Relaxed structures from a DFT study of Ta substituting for Si at the Σ5 (310)[001] symmetric tilt grain boundary in fluorite CoSi2

They can include metastable forms and reference structures, such as a clean host or a free molecule. Learned potentials proposed many of the starting structures, and made any amorphous part.

A periodic cell (58 Co, 115 Si and 1 Ta atoms), relaxed in r2SCAN with the first 30 atoms held:
174
Lattice="10.6311 0 0 0 8.4046 0 0 0 24.8159" pbc="T T T"
Co 2.725 0.786 0.029
Si 3.656 7.072 0.006
Co 8.019 0.847 0.064
Si 0.061 6.964 0.959
Si 1.296 2.67 1.147
Si 9.299 2.707 1.142
Si 6.72 2.503 1.173
Si 3.938 2.69 1.153
Co 5.468 6.508 1.215
Co 7.831 4.404 1.833
Si 4.041 0.046 1.969
Si 6.635 0.032 1.978
Si 9.235 0.237 1.963
Si 1.421 0.259 1.953
Co 2.629 4.325 1.968
Co 8.079 4.057 22.852
Si 1.355 8.123 22.975
Si 9.35 8.109 22.986
Si 1.401 2.174 23.518
Si 9.254 2.189 23.509
Co 5.449 6.568 23.541
Si 6.733 2.352 23.583
Si 3.936 2.537 23.591
Co 0.077 6.292 23.7
Co 10.608 3.738 24.37
Si 6.377 4.64 24.621
Co 4.04 4.792 24.641
Si 8.87 5.306 24.746
Si 1.798 5.151 24.792
Si 7.248 7.15 24.793
Co 5.314 1.775 2.718
Co 10.605 1.848 2.806
Si 1.353 5.99 2.816
Si 9.258 5.996 2.775
Si 3.973 5.97 2.872
Si 6.676 6.006 3.002
Si 9.235 3.526 3.611
Co 2.648 7.713 3.635
Si 1.335 3.507 3.657
Si 3.981 3.469 3.664
Si 6.612 3.48 3.652
Co 8.006 7.723 3.67
Co 10.594 5.185 4.437
Si 1.3 0.971 4.505
Si 3.99 0.978 4.482
Si 6.624 0.972 4.495
Si 9.317 0.989 4.522
Co 5.298 5.147 4.556
Co 2.648 2.641 5.328
Co 7.955 2.656 5.312
Si 3.961 6.85 5.343
Si 1.308 6.851 5.326
Si 9.303 6.862 5.347
Si 6.64 6.867 5.363
Si 1.307 4.346 6.145
Co 5.299 0.134 6.174
Co 10.621 0.112 6.211
Si 3.946 4.322 6.192
Si 6.653 4.332 6.199
Si 9.294 4.338 6.153
Si 1.318 1.803 7.01
Si 3.963 1.801 7.026
Si 6.637 1.812 7.034
Si 9.278 1.811 7.021
Co 2.614 6.014 7.03
Co 7.981 6.034 7.023
Co 0.009 3.496 7.821
Si 3.982 7.678 7.846
Co 5.303 3.507 7.862
Si 1.282 7.658 7.913
Si 6.609 7.682 7.869
Si 9.308 7.694 7.913
Co 2.62 0.93 8.712
Co 7.942 0.954 8.741
Si 3.925 5.154 8.687
Si 6.656 5.164 8.664
Si 9.334 5.185 8.657
Si 1.301 5.187 8.781
Si 3.915 2.679 9.434
Si 1.278 2.635 9.541
Si 9.31 2.66 9.485
Si 6.625 2.706 9.582
Co 5.282 6.797 9.589
Co 10.596 6.887 9.667
Co 8.059 4.338 10.324
Si 3.963 0.096 10.356
Si 6.557 0.1 10.357
Si 1.4 0.163 10.444
Co 2.637 4.27 10.421
Si 9.177 0.276 10.471
Si 9.006 6.189 11.034
Co 5.162 1.879 11.124
Si 3.819 6.076 11.117
Si 6.555 5.836 11.188
Co 10.553 1.997 11.336
Co 10.619 4.743 11.729
Si 4.278 3.809 12.217
Si 1.715 3.194 12.273
Si 8.875 3.325 12.311
Co 6.593 3.615 12.259
Si 3.382 1.308 12.389
Si 6.933 1.351 12.395
Co 7.798 7.645 12.404
Ta 0.018 7.693 12.401
Co 2.696 7.579 12.459
Si 1.394 5.601 13.375
Si 10.575 1.613 13.477
Si 9.367 5.593 13.511
Co 5.151 1.919 13.619
Si 6.689 5.755 13.566
Si 3.927 5.925 13.567
Co 2.825 3.997 14.224
Co 7.985 4.098 14.368
Si 1.516 8.232 14.416
Si 9.083 8.205 14.365
Si 4.022 8.386 14.383
Si 6.552 8.381 14.374
Co 0.031 6.601 15.046
Co 5.312 6.639 15.147
Si 1.421 2.441 15.251
Si 6.631 2.472 15.276
Si 9.228 2.451 15.284
Si 3.984 2.428 15.426
Co 7.949 0.714 16.038
Si 1.377 4.928 15.96
Si 9.319 4.945 16.038
Co 2.667 0.706 16.096
Si 4.014 4.939 16.061
Si 6.653 4.957 16.082
Si 9.333 7.434 16.847
Co 0.037 3.256 16.851
Si 1.315 7.412 16.865
Si 4.019 7.444 16.929
Si 6.629 7.445 16.913
Co 5.334 3.286 16.986
Si 9.315 1.564 17.723
Co 2.66 5.76 17.704
Co 7.995 5.788 17.733
Si 1.331 1.558 17.752
Si 4.009 1.554 17.794
Si 6.649 1.562 17.76
Si 9.31 4.068 18.538
Co 0.01 8.266 18.54
Si 1.345 4.074 18.556
Si 3.979 4.099 18.628
Si 6.674 4.117 18.619
Co 5.33 8.274 18.62
Co 2.658 2.384 19.434
Co 7.989 2.399 19.425
Si 1.347 6.59 19.42
Si 9.317 6.6 19.422
Si 3.983 6.592 19.453
Si 6.674 6.603 19.462
Si 1.351 0.675 20.236
Si 9.315 0.704 20.212
Co 10.623 4.887 20.222
Si 4.01 0.726 20.307
Si 6.65 0.732 20.288
Co 5.318 4.913 20.329
Si 1.278 3.165 21.069
Si 9.337 3.182 21.087
Si 3.932 3.257 21.112
Si 6.694 3.253 21.114
Co 2.672 7.448 21.169
Co 8.036 7.477 21.157
Si 6.74 5.721 21.898
Si 9.332 5.73 21.915
Si 1.326 5.752 21.851
Co 0 1.367 21.958
Co 5.317 1.633 22.037
Si 3.957 5.669 22.056
Co 2.458 4.043 22.779
Si 4.029 8.32 22.783
Si 6.659 8.321 22.752

A periodic cell (58 Co, 115 Si and 1 Ta atoms), relaxed in r2SCAN with the first 30 atoms held:
174
Lattice="10.6311 0 0 0 8.4046 0 0 0 24.8159" pbc="T T T"
Co 2.725 0.786 0.029
Si 3.656 7.072 0.006
Co 8.019 0.847 0.064
Si 0.061 6.964 0.959
Si 1.296 2.67 1.147
Si 9.299 2.707 1.142
Si 6.72 2.503 1.173
Si 3.938 2.69 1.153
Co 5.468 6.508 1.215
Co 7.831 4.404 1.833
Si 4.041 0.046 1.969
Si 6.635 0.032 1.978
Si 9.235 0.237 1.963
Si 1.421 0.259 1.953
Co 2.629 4.325 1.968
Co 8.079 4.057 22.852
Si 1.355 8.123 22.975
Si 9.35 8.109 22.986
Si 1.401 2.174 23.518
Si 9.254 2.189 23.509
Co 5.449 6.568 23.541
Si 6.733 2.352 23.583
Si 3.936 2.537 23.591
Co 0.077 6.292 23.7
Co 10.608 3.738 24.37
Si 6.377 4.64 24.621
Co 4.04 4.792 24.641
Si 8.87 5.306 24.746
Si 1.798 5.151 24.792
Si 7.248 7.15 24.793
Co 5.314 1.774 2.717
Co 10.605 1.85 2.802
Si 1.353 5.991 2.814
Si 9.258 5.997 2.774
Si 3.971 5.968 2.87
Si 6.68 6.006 3
Si 6.613 3.478 3.65
Si 9.235 3.527 3.609
Co 2.651 7.712 3.632
Si 1.337 3.506 3.655
Si 3.981 3.467 3.665
Co 8.002 7.723 3.668
Co 10.596 5.184 4.438
Si 1.305 0.976 4.494
Si 3.995 0.975 4.485
Si 6.621 0.97 4.497
Si 9.312 0.995 4.508
Co 5.301 5.145 4.55
Co 2.653 2.638 5.331
Co 7.952 2.657 5.31
Si 3.966 6.849 5.34
Si 1.313 6.854 5.319
Si 9.302 6.862 5.342
Si 6.64 6.862 5.365
Si 1.31 4.341 6.131
Si 9.293 4.336 6.149
Co 5.301 0.13 6.183
Co 10.619 0.125 6.182
Si 3.957 4.319 6.192
Si 6.65 4.33 6.202
Si 1.321 1.808 7.01
Si 3.963 1.798 7.031
Si 6.639 1.81 7.033
Si 9.275 1.816 7.017
Co 2.624 6.012 7.028
Co 7.984 6.026 7.025
Co 0.006 3.507 7.831
Co 5.309 3.497 7.871
Si 1.29 7.684 7.853
Si 3.987 7.671 7.854
Si 6.61 7.674 7.876
Si 9.292 7.712 7.869
Co 2.614 0.922 8.723
Co 7.938 0.95 8.746
Si 3.94 5.137 8.685
Si 6.683 5.142 8.678
Si 1.3 5.187 8.683
Si 9.331 5.204 8.665
Si 3.924 2.664 9.447
Si 9.307 2.641 9.47
Si 1.292 2.659 9.526
Si 6.626 2.705 9.604
Co 5.299 6.769 9.601
Co 10.617 6.975 9.643
Si 3.973 0.076 10.346
Si 6.569 0.082 10.371
Co 8.101 4.316 10.359
Si 1.348 0.291 10.473
Si 9.181 0.284 10.489
Co 2.609 4.284 10.45
Si 1.503 6.122 11.046
Co 5.166 1.849 11.135
Si 9.071 6.154 11.059
Si 6.621 5.836 11.19
Si 3.946 6.024 11.182
Co 10.541 2.019 11.31
Co 0.01 4.675 11.967
Si 4.234 3.752 12.238
Co 6.578 3.607 12.254
Si 3.386 1.246 12.393
Si 6.931 1.335 12.419
Si 1.695 3.067 12.386
Si 8.857 3.2 12.396
Co 7.793 7.622 12.403
Co 2.684 7.529 12.463
Ta 10.598 7.727 12.46
Co 5.139 1.911 13.629
Si 1.368 5.615 13.562
Si 6.68 5.717 13.57
Si 9.305 5.656 13.571
Si 3.926 5.897 13.604
Co 2.807 3.989 14.262
Co 7.99 4.062 14.383
Si 1.458 8.33 14.409
Si 9.154 8.335 14.385
Si 4.017 8.365 14.4
Si 6.564 8.358 14.381
Co 0.025 6.624 15.103
Si 1.424 2.394 15.209
Si 9.236 2.406 15.229
Co 5.323 6.621 15.156
Si 6.607 2.469 15.307
Si 3.99 2.428 15.451
Co 7.942 0.721 16.044
Si 1.381 4.927 16.018
Co 2.677 0.695 16.105
Si 4.017 4.932 16.087
Si 6.651 4.939 16.096
Si 9.303 4.948 16.055
Co 0.033 3.223 16.769
Si 1.32 7.418 16.883
Si 4.024 7.437 16.937
Si 6.629 7.443 16.921
Si 9.319 7.439 16.864
Co 5.327 3.285 17.019
Si 1.335 1.555 17.748
Si 9.304 1.563 17.725
Co 2.664 5.763 17.727
Co 7.988 5.784 17.745
Si 4.003 1.548 17.806
Si 6.648 1.558 17.767
Si 1.332 4.059 18.533
Si 9.317 4.055 18.514
Si 6.669 4.122 18.642
Co 0.006 8.273 18.559
Co 5.33 8.272 18.626
Si 3.976 4.105 18.654
Co 2.646 2.387 19.437
Co 7.99 2.402 19.429
Si 1.342 6.593 19.425
Si 9.315 6.601 19.422
Si 3.985 6.593 19.469
Si 6.671 6.603 19.472
Si 1.35 0.675 20.245
Si 9.311 0.708 20.22
Co 10.619 4.876 20.198
Si 4.005 0.728 20.31
Si 6.65 0.733 20.292
Co 5.316 4.919 20.356
Si 1.274 3.168 21.073
Si 9.335 3.184 21.089
Si 3.927 3.254 21.115
Si 6.695 3.253 21.119
Co 2.668 7.448 21.175
Co 8.039 7.478 21.161
Si 1.314 5.744 21.845
Si 6.755 5.723 21.906
Si 9.34 5.726 21.911
Co 10.63 1.373 21.96
Co 5.317 1.632 22.037
Si 3.941 5.668 22.07
Co 2.452 4.043 22.782
Si 4.027 8.324 22.787
Si 6.658 8.322 22.753

A slab (58 Co, 115 Si and 1 Ta atoms, net moment 0.9 μB), relaxed in r2SCAN with the first 30 atoms held:
174
Lattice="10.6311 0 0 0 8.4046 0 0 0 37.41" pbc="T T F"
Co 8.067 4.074 16.045
Si 1.344 8.139 16.164
Si 9.346 8.125 16.172
Si 1.404 2.187 16.713
Si 9.239 2.201 16.705
Co 5.44 6.574 16.734
Si 6.723 2.365 16.77
Si 3.931 2.54 16.78
Co 0.066 6.302 16.896
Co 10.599 3.744 17.556
Si 6.369 4.648 17.812
Co 4.032 4.795 17.834
Si 8.862 5.316 17.937
Co 2.718 0.79 18.036
Si 1.79 5.16 17.973
Si 3.649 7.077 18.015
Si 7.239 7.159 17.986
Co 8.003 0.861 18.071
Si 0.05 6.97 18.975
Si 9.291 2.719 19.149
Si 6.713 2.516 19.182
Si 1.285 2.681 19.154
Si 3.923 2.696 19.159
Co 5.461 6.512 19.225
Co 7.825 4.416 19.842
Si 6.624 0.042 19.986
Si 4.031 0.055 19.976
Si 9.226 0.244 19.969
Si 1.411 0.268 19.961
Co 2.617 4.339 19.97
Si 1.28 5.543 6.783
Si 9.369 5.539 6.785
Co 5.325 1.832 6.9
Si 5.325 4.352 6.967
Si 1.668 7.922 7.211
Si 8.975 7.916 7.225
Co 3.044 4.231 7.55
Co 7.604 4.226 7.55
Si 4.082 8.337 7.561
Si 6.563 8.335 7.565
Si 1.582 2.659 8.218
Si 9.062 2.653 8.221
Co 5.319 6.437 8.231
Co 0.006 6.506 8.49
Si 4.026 2.391 8.56
Si 6.619 2.391 8.563
Ta 0.011 0.787 8.684
Co 2.691 0.682 9.236
Co 7.953 0.68 9.248
Si 1.435 4.926 9.255
Si 9.205 4.927 9.252
Si 4.049 4.909 9.4
Si 6.593 4.909 9.396
Co 0.006 3.26 9.994
Si 4.041 7.412 10.027
Si 6.597 7.412 10.021
Si 1.416 7.366 10.091
Si 9.234 7.364 10.097
Co 5.32 3.21 10.252
Si 1.375 1.621 10.908
Si 9.268 1.626 10.915
Si 3.979 1.505 10.964
Si 6.66 1.508 10.97
Co 2.715 5.765 10.971
Co 7.924 5.766 10.968
Co 0.013 8.326 11.635
Si 1.319 4.078 11.733
Si 9.31 4.073 11.723
Co 5.32 8.238 11.764
Si 3.985 4.083 11.876
Si 6.643 4.093 11.873
Co 2.647 2.382 12.612
Co 7.982 2.399 12.621
Si 1.335 6.623 12.61
Si 9.311 6.633 12.597
Si 3.992 6.596 12.701
Si 6.653 6.603 12.686
Si 1.327 0.685 13.41
Si 9.329 0.708 13.382
Co 10.613 4.915 13.396
Si 4.006 0.719 13.474
Si 6.635 0.722 13.464
Co 5.311 4.913 13.568
Si 1.266 3.181 14.248
Si 9.332 3.202 14.278
Si 3.912 3.253 14.313
Si 6.695 3.253 14.324
Co 8.042 7.496 14.341
Co 2.646 7.471 14.363
Si 1.313 5.761 15.047
Co 10.623 1.388 15.138
Si 6.753 5.741 15.104
Si 9.328 5.74 15.106
Co 5.31 1.629 15.214
Si 3.929 5.687 15.258
Si 6.656 8.326 15.942
Co 2.449 4.046 15.962
Si 4.015 8.329 15.977
Co 5.304 1.787 20.725
Co 10.595 1.866 20.807
Si 1.344 6.004 20.832
Si 9.252 6.011 20.799
Si 3.96 5.981 20.881
Si 6.672 6.019 21.014
Si 9.229 3.545 21.624
Co 2.646 7.728 21.644
Si 1.321 3.53 21.664
Si 3.979 3.489 21.664
Si 6.601 3.497 21.658
Co 7.99 7.737 21.681
Si 1.309 1.005 22.491
Si 3.985 0.997 22.503
Si 6.614 0.993 22.511
Si 9.291 1.024 22.508
Co 10.588 5.203 22.468
Co 5.291 5.163 22.565
Co 2.651 2.677 23.328
Co 7.938 2.69 23.322
Si 1.319 6.87 23.339
Si 3.961 6.874 23.354
Si 6.624 6.886 23.379
Si 9.281 6.878 23.367
Co 5.294 0.155 24.202
Co 10.617 0.16 24.159
Si 3.959 4.335 24.22
Si 6.622 4.341 24.231
Si 1.303 4.363 24.171
Si 9.282 4.357 24.18
Si 1.31 1.843 24.989
Si 9.273 1.843 25.01
Si 3.982 1.857 25.026
Si 6.615 1.855 25.036
Co 7.934 6.032 25.048
Co 2.648 6.025 25.055
Si 1.358 7.763 25.808
Si 9.239 7.758 25.817
Co 5.295 3.548 25.936
Co 10.622 3.508 25.879
Si 3.974 7.72 25.892
Si 6.587 7.699 25.916
Co 2.644 1.033 26.689
Co 7.926 0.999 26.708
Si 1.308 5.205 26.722
Si 9.295 5.205 26.677
Si 3.903 5.183 26.776
Si 6.67 5.194 26.771
Co 10.626 6.972 27.404
Si 9.303 2.639 27.535
Si 1.286 2.661 27.563
Si 3.956 2.695 27.563
Si 6.65 2.716 27.611
Co 5.243 6.834 27.667
Si 1.265 0.211 28.345
Si 6.637 0.119 28.397
Si 3.932 0.202 28.386
Si 9.239 0.173 28.419
Co 8.12 4.363 28.448
Co 2.524 4.35 28.565
Si 9.394 6.151 29.03
Si 1.229 6.143 29.167
Co 5.305 1.801 29.27
Co 10.579 1.846 29.3
Si 6.543 5.894 29.252
Si 3.79 6.162 29.255
Si 4.199 3.628 29.944
Co 10.58 4.327 30.049
Co 2.516 7.828 30.049
Si 8.758 2.902 30.14
Co 7.923 7.54 30.075
Si 1.772 2.872 30.151
Co 6.56 3.64 30.224
Si 6.991 1.157 30.644
Si 3.637 1.241 30.692
Si 8.254 5.232 30.916

A slab (58 Co and 116 Si atoms, net moment 0.5 μB), relaxed in r2SCAN with the first 30 atoms held:
174
Lattice="10.6311 0 0 0 8.4046 0 0 0 37.41" pbc="T T F"
Co 8.067 4.074 16.045
Si 1.344 8.139 16.164
Si 9.346 8.125 16.172
Si 1.404 2.187 16.713
Si 9.239 2.201 16.705
Co 5.44 6.574 16.734
Si 6.723 2.365 16.77
Si 3.931 2.54 16.78
Co 0.066 6.302 16.896
Co 10.599 3.744 17.556
Si 6.369 4.648 17.812
Co 4.032 4.795 17.834
Si 8.862 5.316 17.937
Co 2.718 0.79 18.036
Si 1.79 5.16 17.973
Si 3.649 7.077 18.015
Si 7.239 7.159 17.986
Co 8.003 0.861 18.071
Si 0.05 6.97 18.975
Si 9.291 2.719 19.149
Si 6.713 2.516 19.182
Si 1.285 2.681 19.154
Si 3.923 2.696 19.159
Co 5.461 6.512 19.225
Co 7.825 4.416 19.842
Si 6.624 0.042 19.986
Si 4.031 0.055 19.976
Si 9.226 0.244 19.969
Si 1.411 0.268 19.961
Co 2.617 4.339 19.97
Si 10.627 1.488 6.508
Si 1.32 5.671 6.818
Si 9.313 5.657 6.823
Co 5.323 1.835 6.93
Si 5.317 4.272 7.087
Si 1.395 8.187 7.53
Si 9.222 8.191 7.542
Co 2.933 4.183 7.56
Co 7.7 4.17 7.564
Si 4.061 8.373 7.593
Si 6.596 8.371 7.591
Co 5.315 6.485 8.222
Si 1.394 2.469 8.334
Si 9.237 2.464 8.345
Co 10.624 6.565 8.434
Si 3.95 2.393 8.543
Si 6.683 2.385 8.553
Co 2.654 0.698 9.233
Si 1.397 4.924 9.231
Si 9.231 4.921 9.234
Co 7.979 0.7 9.264
Si 3.992 4.939 9.364
Si 6.638 4.939 9.363
Co 0.003 3.262 9.998
Si 4.018 7.418 10.028
Si 6.611 7.417 10.023
Si 1.317 7.448 10.098
Si 9.322 7.448 10.111
Co 5.312 3.249 10.173
Si 1.312 1.569 10.893
Si 9.327 1.574 10.908
Si 3.976 1.53 10.952
Si 6.652 1.54 10.966
Co 2.673 5.788 10.957
Co 7.958 5.787 10.956
Si 1.324 4.07 11.736
Si 9.302 4.067 11.727
Co 5.316 8.25 11.748
Si 3.969 4.092 11.832
Si 6.65 4.098 11.828
Co 0.015 8.295 11.791
Co 2.647 2.381 12.598
Co 7.976 2.401 12.613
Si 1.339 6.606 12.635
Si 9.305 6.613 12.621
Si 3.984 6.598 12.68
Si 6.654 6.607 12.667
Si 9.297 0.721 13.422
Co 10.613 4.895 13.405
Si 1.356 0.691 13.451
Si 4.009 0.722 13.469
Si 6.629 0.723 13.46
Co 5.308 4.905 13.524
Si 1.272 3.176 14.247
Si 9.327 3.196 14.278
Si 3.915 3.252 14.297
Si 6.691 3.256 14.309
Co 2.671 7.463 14.374
Co 8.017 7.488 14.35
Si 1.318 5.761 15.049
Si 6.728 5.726 15.091
Si 9.322 5.744 15.104
Co 10.624 1.396 15.158
Co 5.311 1.633 15.213
Si 3.951 5.673 15.246
Si 6.649 8.33 15.946
Co 2.454 4.047 15.961
Si 4.023 8.332 15.982
Co 5.304 1.788 20.725
Co 10.596 1.864 20.808
Si 1.343 6.004 20.832
Si 9.25 6.012 20.796
Si 3.962 5.98 20.881
Si 6.673 6.019 21.015
Si 9.231 3.545 21.621
Co 2.644 7.73 21.64
Si 1.319 3.53 21.665
Si 3.976 3.488 21.669
Si 6.604 3.496 21.659
Co 7.993 7.737 21.682
Si 1.302 1.001 22.5
Si 3.982 1 22.502
Si 6.616 0.992 22.507
Si 9.296 1.019 22.512
Co 10.583 5.203 22.465
Co 5.296 5.162 22.567
Co 2.641 2.674 23.333
Co 7.947 2.685 23.318
Si 1.301 6.881 23.329
Si 3.966 6.878 23.339
Si 6.634 6.882 23.383
Si 9.279 6.877 23.376
Co 5.298 0.154 24.192
Co 10.603 0.158 24.177
Si 3.962 4.329 24.216
Si 6.638 4.343 24.226
Si 1.292 4.363 24.173
Si 9.282 4.358 24.183
Si 3.972 1.841 25.026
Si 6.634 1.835 25.028
Si 9.267 1.844 25.031
Si 1.289 1.851 24.998
Co 2.635 6.04 25.012
Co 7.949 6.031 25.064
Si 1.319 7.732 25.838
Co 5.329 3.513 25.913
Co 10.604 3.524 25.892
Si 3.959 7.726 25.863
Si 6.604 7.71 25.901
Si 9.251 7.757 25.861
Co 2.607 1.01 26.684
Co 7.926 1.01 26.741
Si 1.297 5.232 26.703
Si 3.964 5.206 26.665
Si 9.277 5.201 26.729
Si 6.664 5.18 26.765
Si 3.964 2.658 27.513
Co 10.611 6.962 27.497
Si 1.296 2.676 27.566
Si 9.295 2.666 27.559
Co 5.26 6.858 27.61
Si 6.601 2.691 27.662
Co 2.673 4.383 28.326
Si 3.875 0.142 28.362
Si 6.602 0.137 28.393
Si 1.247 0.234 28.403
Si 9.224 0.202 28.494
Co 8.058 4.349 28.492
Si 9.333 6.167 29.1
Si 6.472 5.897 29.244
Si 1.22 5.961 29.235
Si 3.816 6.129 29.208
Co 5.157 1.74 29.31
Co 10.566 1.937 29.324
Si 4.115 3.627 29.893
Si 1.611 3.322 30.035
Co 2.502 7.728 30.041
Co 7.818 7.555 30.09
Si 8.668 2.856 30.187
Co 6.455 3.574 30.219
Co 10.275 4.438 30.284
Si 3.293 1.331 30.59
Si 6.89 1.163 30.655
Si 8.062 5.24 30.942

A slab (58 Co, 115 Si and 1 Ta atoms), relaxed in r2SCAN with the first 30 atoms held:
174
Lattice="10.6311 0 0 0 8.4046 0 0 0 37.41" pbc="T T F"
Co 8.067 4.074 16.045
Si 1.344 8.139 16.164
Si 9.346 8.125 16.172
Si 1.404 2.187 16.713
Si 9.239 2.201 16.705
Co 5.44 6.574 16.734
Si 6.723 2.365 16.77
Si 3.931 2.54 16.78
Co 0.066 6.302 16.896
Co 10.599 3.744 17.556
Si 6.369 4.648 17.812
Co 4.032 4.795 17.834
Si 8.862 5.316 17.937
Co 2.718 0.79 18.036
Si 1.79 5.16 17.973
Si 3.649 7.077 18.015
Si 7.239 7.159 17.986
Co 8.003 0.861 18.071
Si 0.05 6.97 18.975
Si 9.291 2.719 19.149
Si 6.713 2.516 19.182
Si 1.285 2.681 19.154
Si 3.923 2.696 19.159
Co 5.461 6.512 19.225
Co 7.825 4.416 19.842
Si 6.624 0.042 19.986
Si 4.031 0.055 19.976
Si 9.226 0.244 19.969
Si 1.411 0.268 19.961
Co 2.617 4.339 19.97
Si 10.623 1.451 6.503
Co 5.287 1.533 6.808
Si 9.371 5.75 6.824
Si 1.227 5.724 6.862
Si 3.936 5.681 6.882
Co 2.614 4.084 7.545
Co 7.978 4.1 7.561
Si 1.393 8.197 7.587
Si 9.22 8.179 7.566
Si 3.965 8.306 7.597
Si 6.634 8.349 7.654
Co 5.323 6.604 8.299
Si 1.301 2.383 8.418
Si 3.968 2.436 8.399
Si 6.643 2.422 8.401
Si 9.284 2.43 8.398
Co 0 6.637 8.54
Si 3.979 4.899 9.248
Si 6.645 4.932 9.205
Si 9.268 4.924 9.246
Co 2.662 0.712 9.265
Co 7.988 0.727 9.275
Si 1.341 4.91 9.27
Co 5.308 3.254 10.104
Co 10.616 3.251 10.077
Si 4.024 7.426 10.056
Si 6.633 7.428 10.064
Si 1.349 7.46 10.143
Si 9.289 7.468 10.153
Si 1.318 1.562 10.93
Si 3.994 1.557 10.922
Si 6.642 1.575 10.928
Si 9.314 1.562 10.945
Co 2.695 5.77 10.935
Co 7.941 5.765 10.936
Si 1.345 4.071 11.759
Si 3.99 4.078 11.795
Si 6.629 4.087 11.775
Si 9.278 4.071 11.752
Co 0.016 8.284 11.82
Co 5.321 8.269 11.762
Co 2.665 2.381 12.606
Co 7.961 2.402 12.62
Si 1.354 6.593 12.634
Si 9.294 6.6 12.62
Si 3.992 6.599 12.668
Si 6.652 6.604 12.656
Si 9.287 0.722 13.434
Co 10.615 4.896 13.412
Si 1.37 0.693 13.461
Si 4.014 0.725 13.472
Si 6.625 0.729 13.463
Co 5.31 4.905 13.506
Si 1.278 3.176 14.248
Si 9.323 3.198 14.279
Si 3.928 3.255 14.292
Si 6.683 3.259 14.304
Co 8.012 7.484 14.347
Co 2.678 7.458 14.373
Si 6.72 5.722 15.085
Si 9.321 5.747 15.105
Si 1.323 5.762 15.053
Co 10.624 1.397 15.156
Co 5.31 1.635 15.223
Si 3.96 5.671 15.24
Si 6.65 8.329 15.945
Co 2.46 4.047 15.96
Si 4.025 8.332 15.982
Co 5.304 1.787 20.723
Co 10.595 1.864 20.81
Si 1.351 6.01 20.824
Si 9.245 6.014 20.785
Si 3.97 5.976 20.891
Si 6.664 6.012 21.02
Si 9.228 3.55 21.619
Si 1.322 3.527 21.661
Si 3.983 3.491 21.659
Si 6.599 3.499 21.655
Co 2.646 7.729 21.65
Co 7.99 7.734 21.678
Co 10.586 5.214 22.446
Si 1.297 0.999 22.498
Si 3.989 0.993 22.494
Si 6.624 0.993 22.499
Si 9.285 1.025 22.512
Co 5.296 5.151 22.59
Co 2.664 2.673 23.324
Co 7.929 2.696 23.316
Si 1.301 6.883 23.34
Si 3.963 6.865 23.355
Si 6.637 6.878 23.385
Si 9.29 6.887 23.363
Si 1.304 4.369 24.134
Si 9.261 4.389 24.149
Co 5.315 0.154 24.186
Co 10.583 0.163 24.196
Si 3.975 4.324 24.252
Si 6.637 4.358 24.271
Si 1.29 1.847 24.956
Si 6.629 1.849 25.04
Si 4.014 1.855 25.011
Si 9.233 1.851 25.027
Co 2.623 6.011 25.045
Co 7.977 6.08 25.062
Co 10.602 3.549 25.807
Si 1.304 7.712 25.836
Si 3.981 7.679 25.827
Si 6.619 7.733 25.915
Si 9.255 7.807 25.945
Co 5.33 3.515 25.998
Co 2.652 0.978 26.603
Si 1.269 5.245 26.734
Si 9.324 5.265 26.719
Co 7.901 1.072 26.832
Si 3.861 5.124 26.753
Si 6.728 5.179 26.755
Si 1.345 2.665 27.337
Si 9.364 2.76 27.501
Si 3.939 2.635 27.554
Co 5.244 6.77 27.563
Co 10.624 7.025 27.589
Si 6.55 2.725 27.822
Si 3.913 0.079 28.261
Si 6.499 0.093 28.422
Si 1.32 0.265 28.362
Co 2.49 4.234 28.463
Co 8.137 4.391 28.464
Ta 9.23 0.388 28.747
Si 6.39 5.726 29.24
Si 3.805 6.028 29.184
Si 9.325 6.206 29.177
Co 0.498 2.221 29.337
Si 1.24 6.058 29.305
Co 4.96 1.698 29.417
Si 8.859 2.803 29.979
Co 2.641 7.787 29.961
Co 6.517 3.487 30.122
Si 4.177 3.747 30.121
Si 2.728 1.615 30.228
Co 7.657 7.415 30.195
Co 10.333 4.507 30.281
Si 7.072 1.219 30.544
Si 1.764 3.737 30.716
Si 8.038 5.092 30.915
